compound; case; functional; remark; reacting Ru–O bond distance at the saddle point [Å]; reacting Ru–C bond distance at the saddle point [Å]
amorphous Al2O3 with 7.2 OH/nm²; "reaction Ru(tmm)(CO)3 → Ru(tmm)(CO)2* + CO (Ru(tmm)(CO)3 = tricarbonyl(trimethylenemethane)ruthenium) at a full inhibitor layer of acetylacetone (enol) (bound by Hacac + OH* → C5H7O2* + H2O; 3.6 per nm²), less one molecule per cell,, surface cell area 1.11 nm²"; r2SCAN+rVV10; "an unconfirmed saddle; one patch of a glass that a learned potential made; the slab has a lower form"; 3.02; 2.97